First-principles data

We ran r2SCAN+U on Co2NaTeO6 (R3, no. 146) and found that its net spin moment (with spin-orbit coupling) is 3.00 μB per formula unit. When AuSr2Ge (P4/mmm, no. 123) is calculated with r²SCAN, the states at the Fermi level is 0.47 per eV per atom. When Fe3TiC (Pm-3m, no. 221) is calculated with r²SCAN, the electrons per atom (filled shells, Ti 3d) is 2.8, the band centre from the Fermi level (filled shells, Ti 3d) is -1.85 eV, the electrons per atom (filled shells, Fe 3d) is 6.7, the band centre from the Fermi level (filled shells, Fe 3d) is -2.43 eV, the electrons per atom (filled shells, C 2p) is 3.6 and the band centre from the Fermi level (filled shells, C 2p) is -5.30 eV. When SrBaCl2F2 (P4mm, no. 99) is calculated with r2SCAN shifted to the HSE06 gap, the refractive index at 589 nm (across c) is 1.70 and the refractive index at 589 nm (along c) is 1.69. When Mn2LaSiC (Cmcm, no. 63) is calculated with r²SCAN, the largest spin moment within a sphere is 2.59 μB and the best other order less best altermagnet is -103 meV per magnetic atom. When Ru3Sc5 (P4/mmm, no. 123) is calculated with r²SCAN, the formation energy is -0.54 eV per atom. We ran r²SCAN on Sr3IrO6 (P1) and found that its volume is 14.2 Å³ per atom. We ran r2SCAN+rVV10 shifted to the HSE06 gap on URb5Te5 (C2/m, no. 12) and found that its refractive index at 589 nm (nearly perpendicular to the ac plane) is 2.01, its refractive index at 589 nm (at 14° from c) is 2.34 and its refractive index at 589 nm (at 31° from a) is 2.49. We ran r²SCAN on LaRh3Ge2 (Imma) and found that its resistivity times mean free path along worst axis is 72.3 ×10⁻¹⁶ Ω m². When VAlCa2O6 (P21/c, no. 14) is calculated with r²SCAN, the electron density of states mass is 4.0 m_e, the effective density of conduction states at 300 K is 2e+20 per cm³, the distance to the next conduction band is 0.00 eV, the hole mass is 2.8 m_e, the hole density of states mass is 9.7 m_e and the effective density of valence states at 300 K is 7.6e+20 per cm³. When NaMg4V3O12 (I-42d) is calculated with HSE, the calculated band gap is 4.96 eV. When Cu6ZrHf2 (P6/mmm, no. 191) is calculated with r²SCAN, the unscreened plasma energy of free electrons is 4.41 eV, the least unscreened plasma energy over polarisations is 4.19 eV, the lowest plasmon is 14.30 eV, the plasmonic quality −ε1/ε2 at 633 nm is 0.53, the sunlight absorbed by an opaque piece is 36 % and the daylight through a 10 nm film is 22 %.